First-principles data

When a (11-20) slab of ordered Sc0.5Ga0.5N (P3m1, #156) (t_film = 10.1 Å) is calculated with PW91, the electron affinity (EA) is 2.5 eV.
We ran MS2 on a (110) slab of zinc-blende AlAs (F-43m, #216) (t_film = 6.0 Å) and found that its electron affinity (EA) is 5.1 eV. As measured, AlAs (F-43m) has an electron affinity of 3.5 eV (300 K).
We ran HSE06@PBE on a (10-10) slab of wurtzite ZnTe (t_film = 11.3 Å) and found that its electron affinity (EA) is 3.3 eV. Experiment gives ZnTe (cubic, F-43m) an electron affinity of 3.5 eV.
We ran HSE06@PBE on a (11-20) slab of beryllium zinc oxide BeZnO2 (P3m1, #156) (t_film = 7.4 Å) and found that its electron affinity (EA) is 3.2 eV.